DFT results

According to PBE+D3(BJ), a Ga substitutional on vanadium in VMoS3Se (P3m1) (sublattice concentration 1/4) has a density of electronic states g(E) within roughly 0.4 eV on either side of the Fermi level of 0.362 states/eV per atom, a DOS spin polarization near EF of 12.23 %, a net spin magnetisation per cell of 1.818 μ_B and a largest atomic spin magnetic moment of 0.540 μ_B.

At the rSCAN level, the (100) facet of VScSi2 (Pmn2_1) (thickness t = 7.2 Å) (remark: doubtful: it includes the strain energy of another functional's geometry) shows a surface energy σ of 1.79 J m⁻².

According to r2SCAN meta-GGA, neutral antisite Sn on the Si sublattice (next to 2 Si and 2 Sn) in Sn6Ge3Si5 (P1) (28 atoms/cell) has an average nearest-neighbor outward relaxation at the defect site of 0.172 Å and a max. displacement of host atoms of 0.187 Å.

According to DFT (PBEsol), the (110) surface of Ru2FeSn (Fm-3m) (4.3 Å film) has a net magnetization of 0.69 Bohr magnetons per atom.

According to DFT (PBE), the (001) facet of Pt2Mo-type Ni2V (thickness t = 15.0 Å) has a density of electronic states g(E) within roughly 0.2 eV on either side of the Fermi level of 1.087 states/eV per atom.

At the PET-OMAD-S (machine-learned potential) level, BaPI (Cc) shows a volume per atom of 34.3 Å³ per atom.

At the PET-MAD-S 1.6 (machine-learned potential) level, the (100) facet of Mo5Nb (P2/m) (thickness t = 5.5 Å) shows a surface energy σ of 3.16 J m⁻².

According to revTPSS, Ni (Fm-3m) (remark: doubtful: the cell isn't fully relaxed) has a net magnetization of 0.65 Bohr magnetons per atom. In the lab, it shows a saturation moment per atom of 0.6 μB (bulk value).

At the DFT (PBEsol) level, Zn2Al3 (P-1) shows a length of lattice vector a of 2.769 Å, a length of lattice vector b of 4.899 Å, a c-axis length of 6.210 Å, a mass per unit volume of 4.519 g/cm3, an average nearest-neighbor distance of 2.755 Å and an average distance from Zn to its 12 nearest neighbors of 2.797 Å.

At the r2SCAN meta-GGA level, the (001) surface of WGe (P213) (12.5 Å film) shows a workfunction of 4.42 eV.

At the r2SCAN meta-GGA level, a S substitutional on N (site 3 of 4) in Ti7C3N4 (R3m) (dopant: S, 25%) shows a length of lattice vector a of 3.068 Å, a c-axis length of 54.23 Å, a mean dopant-site bond length (CN = 6) of 2.514 Å and a volumetric strain based on volume per atom of 7.834 %.

At the DFT (PBEsol) level, the (010) facet of MoTiP2 (Imm2) (thickness t = 6.6 Å) shows a surface energy σ of 2.49 J m⁻².

At the DFT (PBEsol) level, ordered Cd0.25Zn0.75O (P3m1) shows a calculated energy of the lowest unoccupied state relative to the highest occupied state of 0.196 eV.

According to DFT (PBE), ZnAlGa2 (Cm) has a volume per atom of 18.8 Å³ per atom.

According to optB88-vdW, the neutral Te self-interstitial in ordered MgS0.5Se0.375Te0.125 (P3m1) (pure-element reservoirs, 48-atom supercell) (remark: doubtful: it includes the strain energy of another functional's geometry) has a formation energy of 2.55 eV.

At the PBE0@PBE level, PtZrS2Se2 (Pm) shows a calculated bandgap energy of 1.55 eV.

At the SevenNet-0 (machine-learned potential) level, Ta2Ag3NaSb2O12 (R3) shows a Voigt–Reuss–Hill shear modulus of 72.42 GPa, an isotropic Young's modulus in the Voigt–Reuss–Hill (VRH) scheme of 190.1 GPa, a maximum phonon frequency at Γ (simulation cell) of 845.9 1/cm, a mixing enthalpy with respect to R-3 Ag2TaSbO6 and R-3 Na2TaSbO6 of -0.386 meV per atom, a Hill-averaged Poisson ratio of 0.312 and a polycrystalline longitudinal sound velocity of 5.870 km/s.

According to PET-OMAD-S (machine-learned potential), an Al substitutional on Si in MnP-type palladium monosilicide (sublattice concentration 1/16) has a substitution energy E_sub of -0.55 eV.

According to vdW-DF-cx, an Ir substitutional on Ru in half-Heusler RuTaSb (sublattice concentration 1/8) (remark: doubtful: it includes the strain energy of another functional's geometry) has a substitution energy E_sub of 0.38 eV.

According to DFT (PBEsol), a C substitutional on As (next to 3 In and 3 Sc) in AlInScAs3 (P3m1) (dopant: C, 16.7%) has a density of electronic states g(E) within roughly 0.4 eV on either side of the Fermi level of 0.358 states/eV per atom.

According to DFT (PBE), the (010) surface of BaSrRh4Ge4 (C2/m) (6.3 Å film) (remark: doubtful) has a density of electronic states g(E) within roughly 0.2 eV on either side of the Fermi level of 0.511 states/eV per atom.

According to SevenNet-0 (machine-learned potential), the (100) facet of FeNiRbAs2 (I-4m2) (thickness t = 5.7 Å) has a surface energy σ of 0.75 J m⁻².

At the DFT (PBEsol) level, a neutral vacancy on the Rh sublattice in PtRh (R-3m) (Pt-rich case, periodic cell with 32 atoms) shows a formation energy of 1.49 eV.

At the DFT-LDA level, WMo2 (Fmmm) shows a density of electronic states g(E) within roughly 0.2 eV on either side of the Fermi level of 0.581 states/eV per atom and a mean magnitude of the group velocity on the Fermi surface of 7.441 10⁵ m/s.